DFT results

YAl2CmO6 [Imm2] by DFT-r2SCAN → atomic volume 10.4 A^3/atom
Mg₆ZnVO₈ [#123] by r2SCAN+U → atomic volume 9.5 A^3/atom
Sc₂Au [#189] by DFT-r2SCAN → atomic volume 21.6 A^3/atom
AgZn₇ [#225] by DFT-r2SCAN → atomic volume 14.6 A^3/atom
La₃P₂S [#164] by r2SCAN+rVV10 → atomic volume 26.9 A^3/atom
AgZrO(PO4) [C2/c] by DFT-r2SCAN → atomic volume 13.3 A^3/atom
Y2AlGe3 [Pnma] by DFT-r2SCAN → atomic volume 21.1 A^3/atom
KLiCrCl₆ [#5] by r2SCAN+U+rVV10 → atomic volume 25.4 A^3/atom